Simulation summary

Q: What does r²SCAN give for a sheet of Sn2W2S4Te3Se (remark: doubtful: it includes the strain energy of another functional's geometry)?
A: The formation energy is -0.15 eV per atom.

Task: estimate the PET-MAD-S 1.6+D3(BJ) (machine-learned potential) result for MgCdSSe (space group R3m).
Answer: formation energy -1.18 eV per atom

Task: estimate the PBE result for HfTiSiGe (space group Pmm2).
Answer: formation energy -0.45 eV per atom

Task: estimate the optB88-vdW result for Mg6SSe5 (space group R3).
Answer: formation energy -1.45 eV per atom

Q: What does r²SCAN give for HfMo2N3 (space group P-6m2) (remark: doubtful: it includes the strain energy of another functional's geometry)?
A: The formation energy is -0.82 eV per atom.

Task: estimate the MACE-MPA-0 (machine-learned potential) result for Pb2CGe (space group P-4m2, no. 115).
Answer: formation energy 0.89 eV per atom

Task: estimate the LDA result for V2SbTe (space group P-6m2, no. 187) (remark: not the ground state; doubtful: it includes the strain energy of another functional's geometry).
Answer: formation energy -0.02 eV per atom

Q: What does PBEsol give for LiCuFBr (space group P3m1, no. 156)?
A: The formation energy is -1.26 eV per atom.

Q: What does PBEsol give for Sn2Pb3SSe4 (space group Cm, no. 8)?
A: The formation energy is -0.50 eV per atom.

Q: What does MACE-MPA-0 (machine-learned potential) give for TiAl3N4 (space group Pm, no. 6)?
A: The formation energy is -1.40 eV per atom.

Q: What does PBE+D3(BJ) give for Sb2GaP2As (space group P3m1, no. 156) (remark: doubtful: it relaxed to a cell whose proportions differ from the given one's by over 8%)?
A: The formation energy is 0.17 eV per atom.

Q: What does PBE+D3(BJ) give for BiInSTe2 (space group R3m, no. 160)?
A: The formation energy is -0.31 eV per atom.

Task: estimate the PBE result for Cd2InPO2 (space group I4/mmm, no. 139).
Answer: formation energy -0.53 eV per atom

Q: What does LDA give for CGe2Si5 (space group R3m)?
A: The formation energy is 0.27 eV per atom.

Task: estimate the LDA result for CSi2 (space group P3m1, no. 156).
Answer: formation energy 0.45 eV per atom

Task: estimate the MACE-MPA-0 (machine-learned potential) result for Li2AgBi (space group Cmcm).
Answer: formation energy -0.32 eV per atom

Task: estimate the PBEsol result for W4S5Se3 (space group Pm, no. 6) (ordering with Pm symmetry, 25% of pairs unlike) (remark: doubtful: it includes the strain energy of another functional's geometry).
Answer: formation energy -0.78 eV per atom

Q: What does LDA give for ZnHg4S5 (space group I-4m2)?
A: The formation energy is -0.45 eV per atom.

Q: What does PBEsol give for Fe3Mn (space group Pm-3m) (remark: doubtful)?
A: The formation energy is 0.02 eV per atom.

Task: estimate the MACE-MPA-0 (machine-learned potential) result for HfSnO4 (space group P2_1/c, no. 14).
Answer: formation energy -2.73 eV per atom

Task: estimate the vdW-DF result for CdTaO3 (space group Pm-3m, no. 221).
Answer: formation energy -2.32 eV per atom

Q: What does PBEsol give for GdP (space group Fm-3m, no. 225)?
A: The formation energy is -1.64 eV per atom.

Task: estimate the LDA result for Ca3SnSe4 (space group Pmmm, no. 47).
Answer: formation energy -1.67 eV per atom

Task: estimate the LDA result for CdSnO2 (space group Imma, no. 74) (remark: doubtful: it includes the strain energy of another functional's geometry).
Answer: formation energy -1.24 eV per atom

Q: What does PET-OMAD-S (machine-learned potential) give for BiSbTe3 (space group C2, no. 5)?
A: The formation energy is -0.07 eV per atom.

Task: estimate the r²SCAN result for AlGa2N3 (space group Cc, no. 9) (remark: doubtful: it includes the strain energy of another functional's geometry).
Answer: formation energy -0.93 eV per atom

Task: estimate the PBE result for HfZr3Ti2N6 (space group Amm2, no. 38).
Answer: formation energy -1.71 eV per atom

Task: estimate the PBE result for MnRhNiGe (space group F-43m).
Answer: formation energy -0.29 eV per atom

Task: estimate the r²SCAN result for GeBiSbSe4 (space group I-4m2, no. 119) (remark: doubtful: it includes the strain energy of another functional's geometry).
Answer: formation energy -0.17 eV per atom

Q: What does PBEsol give for HfTaV2Si4 (space group Pmmm, no. 47)?
A: The formation energy is -0.35 eV per atom.

Task: estimate the r²SCAN result for Bi8Se3S (space group P3m1, no. 156) (remark: doubtful: it includes the strain energy of another functional's geometry).
Answer: formation energy -0.17 eV per atom

Q: What does PET-OMat-S (machine-learned potential) give for Pb2SeTe (space group P3m1)?
A: The formation energy is -0.39 eV per atom.